Simulation summary

rev-vdW-DF2 gives the reaction Ru(C2H5)Cp(CO)2* → Ru(cyclo[CCHCHCHCH])(C2H5)(CO)2* + H* on Ru(10-15) precovered with 1.8 (Cp) per nm² (slab area 1.69 × 10⁻¹⁴ cm² per cell) (remark: this method missed its lab check on clean surfaces' barriers; it binds differently on the clean surface) a TS energy shift, covered minus clean surface, gas-referenced of 0.21 eV.

r2SCAN+rVV10//rev-vdW-DF2 predicts that the elementary step Mo(C6H6)(CO)3(ads) → Mo(cyclo[CCHCHCHCHCH])(CO)3(ads) + H(ads) on Mo(110) precovered with 1.7 C6H6 nm⁻² (slab area 1.75 × 10⁻¹⁴ cm² per cell) (remark: the same calculation in rev-vdW-DF2 missed its lab check on clean surfaces' barriers; the barrier may be too high, as the path starts above the reactants' lowest state; the clean surface's value is doubtful; it binds differently on the clean surface) has a TS energy shift, covered minus clean surface, gas-referenced of 0.89 eV.

RPBE//rev-vdW-DF2 gives the reaction Rh(CH2CHCHCH2)(Cp)* → Rh(CH2CHCHCH)(Cp)* + H* on Rh(111) precovered with 12.7 H per nm² (1.57 nm² cell) (remark: it binds differently on the clean surface) a TS energy shift, covered minus clean surface, gas-referenced of 1.36 eV.